Simulation summary

* diamond-cubic Ge [Fd-3m], Cd on Ge's site, in its lowest form at each charge: DFT-HSE06 (remark: a charge isn't stable at this strain) change in defect formation energy at +2% biaxial strain in the (001) plane, most favorable orientation, charge state 0 -209 meV, change in defect formation energy at -1% strain under uniaxial stress along [110] for charge state 0, most favorable orientation 2 meV